Computed values

GGA-PBEsol gives Zr_U in monoclinic URu₂Si₂ (space group C2/m, no. 12) (1 in 6) a substitution energy E_sub of -1.11 eV.
AM05 predicts that Sc_Sr (site 1 of 2) in monoclinic Sr₆S₅Se (space group C2/m, no. 12) (1 in 24) (remark: doubtful: it includes the strain energy of another functional's geometry) has a substitution energy E_sub of 1.64 eV.
GGA-PBEsol gives Br_Pt in pyrite-type PtN₂ (1 in 8) a substitution energy E_sub of 5.75 eV.
r²SCAN gives Co_Ni in tetragonal NiGa₅ (space group I4/mcm, no. 140) (1 in 4) (remark: doubtful) a substitution energy E_sub of 0.29 eV.
MACE-MPA-0 (machine-learned potential) gives Sn_Zr in rhombohedral Hf₃ZrO (space group R-3m, no. 166) (1 in 7) a substitution energy E_sub of -0.44 eV.
GGA-PBEsol gives Y substituting for Gd (3-fold site) in Gd3CI3 (space group P21/m) (1 in 12) a substitution energy E_sub of -0.04 eV.
HSE06 gives S_N in hexagonal Hf₄InGaN₂ (space group P-6m2, no. 187) (1 in 8) (remark: doubtful) a substitution energy E_sub of 1.97 eV.
GGA-PBEsol predicts that Br_Se in rock-salt CdSe (1 in 16) has a substitution energy E_sub of -0.87 eV.
HSE06 gives Zr_La in monoclinic Na₂LaBiTe₄ (space group P2/m, no. 10) (1 in 4) (remark: doubtful: it includes the strain energy of another functional's geometry) a substitution energy E_sub of 2.37 eV.
HSE06 gives Se substituting for P in a sheet of LiAlP2S6 (1 in 8) (remark: doubtful: it includes the strain energy of another functional's geometry) a substitution energy E_sub of 3.57 eV.
GGA-PBEsol predicts that Ag_Y in rhombohedral Y₃ScO₆ (space group R-3, no. 148) (1 in 12) has a substitution energy E_sub of 10.20 eV.
MACE-MPA-0 (machine-learned potential) gives Na substituting for Nb in Heusler NbCo2Al (space group Fm-3m) (1 in 8) a substitution energy E_sub of 1.81 eV.